- Mn2GeI6 (P-31m): TASK net magnetization 1.11 μ_B/atom